Simulation summary

| Formula | Space group | Method | Result |
|---|---|---|---|
| C₄H₁₀N₁₆O₈ | P-1, triclinic | r2SCAN+rVV10 | N 2p electron count per atom (filled states) 3.0; barycentre of the filled part of the N 2p band referenced to the valence band edge E_v -5.55 eV |
| Ni₂PdTe₄ | Fd-3m, cubic | r²SCAN | Te 5p electron count per atom (filled states) 4.2; centre of gravity of the occupied Te 5p states with respect to the Fermi energy -3.85 eV |
| Ge₃SY₅ | P6₃/mcm, hexagonal | r²SCAN | S 3p electron count per atom (filled states) 4.6; centre of gravity of the occupied S 3p states with respect to the Fermi energy -4.96 eV |
| O₇Rb₂Tl₄ | P-31m, trigonal | r²SCAN | O 2p electron count per atom (filled states) 5.0; barycentre of the filled part of the O 2p band referenced to the valence band edge E_v -1.63 eV |
| Sr2CrPd3As4 | P-4m2 | r²SCAN | As 4p electron count per atom (filled states) 3.9; centre of gravity of the occupied As 4p states with respect to the Fermi energy -3.45 eV |
| Cs₃PaPm₃S₈ | R-3m, rhombohedral | r2SCAN+rVV10 | S 3p electron count per atom (filled states) 4.8; barycentre of the filled part of the S 3p band referenced to the valence band edge E_v -3.39 eV |
| CoNiZn4 | Cmmm | r²SCAN | Co 3d electron count per atom (filled states) 8.2; centre of gravity of the occupied Co 3d states with respect to the Fermi energy -1.56 eV; Ni 3d electron count per atom (filled states) 9.1; centre of gravity of the occupied Ni 3d states with respect to the Fermi energy -1.96 eV; Zn 3d electron count per atom (filled states) 10; centre of gravity of the occupied Zn 3d states with respect to the Fermi energy -7.14 eV |
| YNi5Ge2 | Immm | r²SCAN | Ge 4p electron count per atom (filled states) 3.2; centre of gravity of the occupied Ge 4p states with respect to the Fermi energy -4.15 eV |
| Pb₃S₆U | P2₁/c, monoclinic | r2SCAN+rVV10 | Pb 6s electron count per atom (filled states) 1.9; barycentre of the filled part of the Pb 6s band referenced to the valence band edge E_v -6.93 eV; Pb 6p electron count per atom (filled states) 1.5; U 6d electron count per atom (filled states) 2.9; U 5f electron count per atom (filled states) 2.8; barycentre of the filled part of the U 5f band referenced to the valence band edge E_v -1.58 eV |
| AgNPaSb | P4/nmm, tetragonal | r²SCAN | Pa 6d electron count per atom (filled states) 2.1; centre of gravity of the occupied Pa 6d states with respect to the Fermi energy -4.57 eV; Pa 5f electron count per atom (filled states) 1.6; centre of gravity of the occupied Pa 5f states with respect to the Fermi energy -2.53 eV; Ag 4d electron count per atom (filled states) 9.8; centre of gravity of the occupied Ag 4d states with respect to the Fermi energy -5.28 eV |
| Cu₄La₃Ni₂ | C2/m, monoclinic | r²SCAN | Cu 3d electron count per atom (filled states) 9.7; centre of gravity of the occupied Cu 3d states with respect to the Fermi energy -3.24 eV |
| IrNi₂O₆Zn | R3, rhombohedral | r2SCAN+U | Zn 3d electron count per atom (filled states) 9.9; barycentre of the filled part of the Zn 3d band referenced to the valence band edge E_v -5.07 eV; Ni 3d electron count per atom (filled states) 8.2; barycentre of the filled part of the Ni 3d band referenced to the valence band edge E_v -3.07 eV; Ir 5d electron count per atom (filled states) 6.2; barycentre of the filled part of the Ir 5d band referenced to the valence band edge E_v -4.74 eV |
| Ba₂MoNpO₆ | I4/m, tetragonal | r2SCAN+U | Mo 4d electron count per atom (filled states) 4.0; barycentre of the filled part of the Mo 4d band referenced to the valence band edge E_v -3.03 eV; O 2p electron count per atom (filled states) 4.9; barycentre of the filled part of the O 2p band referenced to the valence band edge E_v -3.62 eV |
| C16H28Cl6MnN4 | P-1 | r2SCAN+rVV10 | N 2p electron count per atom (filled states) 3.7; barycentre of the filled part of the N 2p band referenced to the valence band edge E_v -8.72 eV; H 1s electron count per atom (filled states) 0.6; barycentre of the filled part of the H 1s band referenced to the valence band edge E_v -6.99 eV; Mn 3d electron count per atom (filled states) 5.2; barycentre of the filled part of the Mn 3d band referenced to the valence band edge E_v -2.00 eV |
| Rh₂S₆Tl₂U | C2/m, monoclinic | r²SCAN | Tl 6s electron count per atom (filled states) 1.8; barycentre of the filled part of the Tl 6s band referenced to the valence band edge E_v -5.57 eV; Tl 6p electron count per atom (filled states) 0.9; Rh 4d electron count per atom (filled states) 7.8; barycentre of the filled part of the Rh 4d band referenced to the valence band edge E_v -3.19 eV; U 6d electron count per atom (filled states) 2.5 |
| La6Co3Te | P21/m | r²SCAN | La 5d electron count per atom (filled states) 2.3; centre of gravity of the occupied La 5d states with respect to the Fermi energy -1.71 eV; La 4f electron count per atom (filled states) 0.2; centre of gravity of the occupied La 4f states with respect to the Fermi energy -1.46 eV; Co 3d electron count per atom (filled states) 8.0; centre of gravity of the occupied Co 3d states with respect to the Fermi energy -1.56 eV |
| Sb₂Se₆Tl₃Y | C2/m, monoclinic | r2SCAN+rVV10 | Sb 5p electron count per atom (filled states) 2.4; Se 4p electron count per atom (filled states) 4.6; barycentre of the filled part of the Se 4p band referenced to the valence band edge E_v -2.47 eV |
| DyNa₃Nd₂Te₆ | C2/m, monoclinic | r2SCAN+rVV10 | Nd 5d electron count per atom (filled states) 1.9; Dy 5d electron count per atom (filled states) 1.9; Te 5s electron count per atom (filled states) 1.7; barycentre of the filled part of the Te 5s band referenced to the valence band edge E_v -10.16 eV; Te 5p electron count per atom (filled states) 4.8; barycentre of the filled part of the Te 5p band referenced to the valence band edge E_v -1.72 eV |
| AgBaInSr | Amm2, orthorhombic | r²SCAN | In 5p electron count per atom (filled states) 3.1; centre of gravity of the occupied In 5p states with respect to the Fermi energy -1.23 eV |
| F₈HgPd₂Rb | P-1, triclinic | r²SCAN | F 2p electron count per atom (filled states) 5.6; barycentre of the filled part of the F 2p band referenced to the valence band edge E_v -3.91 eV |
| Fe₇Ta₆ | R-3m, rhombohedral | r²SCAN | Ta 5d electron count per atom (filled states) 4.1; centre of gravity of the occupied Ta 5d states with respect to the Fermi energy -2.36 eV; Fe 3d electron count per atom (filled states) 6.7; centre of gravity of the occupied Fe 3d states with respect to the Fermi energy -2.62 eV |
| Se₄Ti₂V | Cm, monoclinic | r²SCAN | Ti 3d electron count per atom (filled states) 2.8; barycentre of the filled part of the Ti 3d band referenced to the valence band edge E_v -2.62 eV; V 3d electron count per atom (filled states) 3.8; barycentre of the filled part of the V 3d band referenced to the valence band edge E_v -1.89 eV; Se 4p electron count per atom (filled states) 4.6; barycentre of the filled part of the Se 4p band referenced to the valence band edge E_v -3.94 eV |
| Bi2Sn2S5 | P-3m1 | r2SCAN+rVV10 | Bi 6s electron count per atom (filled states) 2.0; barycentre of the filled part of the Bi 6s band referenced to the valence band edge E_v -10.68 eV; Bi 6p electron count per atom (filled states) 2.2; Sn 5s electron count per atom (filled states) 1.9; barycentre of the filled part of the Sn 5s band referenced to the valence band edge E_v -5.63 eV; Sn 5p electron count per atom (filled states) 1.6 |
| CoGe₂IrLa | I-4m2, tetragonal | r²SCAN | La 5d electron count per atom (filled states) 2.2; centre of gravity of the occupied La 5d states with respect to the Fermi energy -2.79 eV; La 4f electron count per atom (filled states) 0.2; centre of gravity of the occupied La 4f states with respect to the Fermi energy -1.97 eV; Co 3d electron count per atom (filled states) 7.9; centre of gravity of the occupied Co 3d states with respect to the Fermi energy -1.89 eV |
| Y8As4S3 | C2/m | r²SCAN | Y 4d electron count per atom (filled states) 2.0; As 4s electron count per atom (filled states) 1.5; centre of gravity of the occupied As 4s states with respect to the Fermi energy -11.32 eV; As 4p electron count per atom (filled states) 3.9; centre of gravity of the occupied As 4p states with respect to the Fermi energy -3.22 eV; S 3p electron count per atom (filled states) 4.7 |
| O₂Ta | I4₁/a, tetragonal | r²SCAN | Ta 5d electron count per atom (filled states) 2.7; barycentre of the filled part of the Ta 5d band referenced to the valence band edge E_v -4.87 eV; O 2p electron count per atom (filled states) 4.9; barycentre of the filled part of the O 2p band referenced to the valence band edge E_v -5.71 eV |
| SmDyNBrCl2 | C2/m | r2SCAN+rVV10 | Br 4p electron count per atom (filled states) 5.4; barycentre of the filled part of the Br 4p band referenced to the valence band edge E_v -2.37 eV; Cl 3p electron count per atom (filled states) 5.4; barycentre of the filled part of the Cl 3p band referenced to the valence band edge E_v -3.71 eV |
| InLa₅ | Cmmm, orthorhombic | r²SCAN | In 5p electron count per atom (filled states) 2.1; centre of gravity of the occupied In 5p states with respect to the Fermi energy -1.28 eV |
| Ba₄Pt₃Zn | Pmm2, orthorhombic | r²SCAN | Ba 5p electron count per atom (filled states) 6.0; centre of gravity of the occupied Ba 5p states with respect to the Fermi energy -13.95 eV; Pt 5d electron count per atom (filled states) 9.5; centre of gravity of the occupied Pt 5d states with respect to the Fermi energy -2.66 eV; Zn 3d electron count per atom (filled states) 10; centre of gravity of the occupied Zn 3d states with respect to the Fermi energy -7.48 eV |
| Cr₂GaV | Ama2, orthorhombic | r²SCAN | Ga 4p electron count per atom (filled states) 2.7; centre of gravity of the occupied Ga 4p states with respect to the Fermi energy -3.17 eV |
| Au₁₃Ga₂ | P-1, triclinic | r²SCAN | Au 5d electron count per atom (filled states) 9.7; centre of gravity of the occupied Au 5d states with respect to the Fermi energy -4.37 eV; Ga 4s electron count per atom (filled states) 1.4; centre of gravity of the occupied Ga 4s states with respect to the Fermi energy -6.83 eV; Ga 4p electron count per atom (filled states) 2.4; centre of gravity of the occupied Ga 4p states with respect to the Fermi energy -4.32 eV |
| PtBi5 | Cm | r2SCAN+rVV10 | Pt 5d electron count per atom (filled states) 9.0; centre of gravity of the occupied Pt 5d states with respect to the Fermi energy -3.58 eV; Bi 6s electron count per atom (filled states) 1.9; centre of gravity of the occupied Bi 6s states with respect to the Fermi energy -10.92 eV; Bi 6p electron count per atom (filled states) 3.1; centre of gravity of the occupied Bi 6p states with respect to the Fermi energy -2.92 eV |